Crystal; Space group; System; Theory; Remark; Result
C6H8N3O5Re; P-1; -; r2SCAN+D3(BJ); doubtful: two programs disagree under rVV10; "shortest distance from Re to its first shell of neighbours 1.721 Å; longest distance from Re to its first shell of neighbours 1.740 Å"
Co8Cr; #139; -; DFT (LDA); doubtful: it includes the strain energy of another functional's geometry; energy of formation 0.03 eV/atom
ZnNi4Hf; #216; -; DFT-PBEsol; -; volume 12.3 Å³/atom
ordered Si0.125Ge0.875; #115; at 3 GPa; DFT-PBEsol; doubtful: the gap is so narrow that the bands may be inverted; mean electron mass 0.11 m_e
Sn4CuNi2Co; #156; -; MVS; -; density of states within about 0.2 eV of the Fermi level 0.569 states/eV per atom
PtCu5; Cmmm; at 5 GPa; EAM (force field); -; volume 11.4 Å³/atom
ZnCdMg2S4; #156; -1.2% biaxial strain in the (0001) plane; DFT-PBEsol; -; mean electron mass 0.21 m_e
Bi2LuY; #123; -; HSEsol; -; calculated band gap 0.00 eV
HfSTe; #216; -; DFT-PBEsol; -; bulk modulus 39 GPa
ZrLi2Rb2S4; #1; -; hybrid DFT (HSE06); doubtful: it includes the strain energy of another functional's geometry; energy relative to the C222 order with 100% unlike pairs 110.4 meV/atom
In3AuAg12; #123; -; SevenNet-l3i5 (machine-learned potential); -; energy of formation -0.04 eV/atom
ordered Sn0.125Ge0.5625Si0.3125; #160; -; PET-OMat-S (machine-learned potential); without LO-TO splitting; top optical phonon 434 cm-1
Ru3Ge; #221; -; rVV10; -; net moment 0.44 μB/atom
NbScCaBaO6; #146; on the lattice of BaSrScNbO6; DFT-PBEsol; doubtful: this method may have relaxed the cell to another structure than the given one; hole mass (harmonic mean over directions) 2.837 m_e
MgAgAs-type NiErSb; -; -; DFT (r2SCAN); -; "density of states within about 0.2 eV of the Fermi level 1.986 states/eV per atom; mean Fermi velocity 0.163 10⁵ m/s; spin polarisation near the Fermi level -99.22 %; shear modulus (Hill average) 62.90 GPa; Young's modulus (Hill average) 155.6 GPa; elastic constant C11 204.7 GPa"
Cd2Pb2Se3Te; P3m1; -; hybrid DFT (HSE06); -; "onset of strong absorption (10 per μm) 2.320 eV; reflectance at 589 nm 27.76 %; refractive index at 589 nm 3.227; extinction coefficient at 589 nm 0.043; refractive index at 193 nm 1.433; extinction coefficient at 193 nm 1.942"